crystal & case & theory & remark & result \\
\hline
initially bare Au(111), after adsorbing 3.4 O per nm² & reaction H2O(g) → O(surface) + H2(g), 0.87 nm² cell & RPBE//r2SCAN+rVV10 & r2SCAN+rVV10 missed its lab check; a rebuilt layer, which a real surface needn't reach & average reaction energy from zero to this coverage 2.62 eV \\
GaN(10$\bar{1}$0) with one OH on each top Ga and one H on each top N, after 4.1 OH per nm² are replaced by Br & reaction OH(surface) + 1/2 Br2(g) → Br(surface) + 1/2 O2(g) + 1/2 H2(g), 0.99 nm² surface cell & rev-vdW-DF2//r2SCAN+rVV10 & not checked against measurements & average reaction energy from zero to this coverage 1.47 eV \\
rearranged form of hydroxylated tetragonal SrTiO3(001), SrO-ended, with OH that bridge two Sr and lattice OH, after replacing 3.3 OH per nm² by F & reaction OH(surface) + HF(g) → F(surface) + H2O(g), 1.21 nm² cell & RPBE//r2SCAN+rVV10 & not checked against measurements & average reaction energy from zero to this coverage -0.80 eV; average reaction energy from 1.7 per nm² to this coverage -0.79 eV \\
4H-SiC(11$\bar{2}$0), clean before adsorbing 29.8 O nm⁻² & reaction 1/2 O2(g) → O(surface), 1.07 nm² surface cell & RPBE//r2SCAN+rVV10 & r2SCAN+rVV10 missed its lab check on metals; a rebuilt layer, which a real surface needn't reach & average reaction energy from zero to this coverage -3.05 eV; average reaction energy from 22.4 per nm² to this coverage -3.03 eV \\
H-terminated Ge(111) (one H per top Ge) with 21.7 O per nm² adsorbed & reaction H2O(g) → O(surface) + H2(g), 1.25 nm² surface cell & r2SCAN+rVV10 & this method missed its lab check on metals; a rebuilt layer, which a real surface needn't reach & average reaction energy from zero to this coverage -0.16 eV \\
Br-substituted hydroxylated MgO(111) (13.1 bridging OH/nm² before substitution, 1.1 OH/nm² replaced) & reaction OH(surface) + HBr(g) → Br(surface) + H2O(g), 0.92 nm² surface cell & rev-vdW-DF2//r2SCAN+rVV10 & not checked against measurements & average reaction energy from zero to this coverage -0.37 eV \\
S-covered Mo(211) at a coverage of 12.4 S atoms/nm², starting from the clean surface & reaction H2S(g) → S(surface) + H2(g), 0.97 nm² surface cell & RPBE//r2SCAN+rVV10 & r2SCAN+rVV10 missed its lab check; a rebuilt layer, which a real surface needn't reach; r2SCAN+rVV10's magnetism here may be an artefact & average reaction energy from zero to this coverage -1.50 eV \\
Si(110) terminated with 1 ML H (one per top Si atom) and loaded with 3.2 HCl/nm² & reaction HCl(g) → HCl(surface, split or whole), 1.25 nm² surface cell & HSE06//r2SCAN+rVV10 & r2SCAN+rVV10 missed its lab check on metals; a rebuilt layer, which a real surface needn't reach & average reaction energy from zero to this coverage -0.53 eV; average reaction energy from 2.4 per nm² to this coverage -0.55 eV \\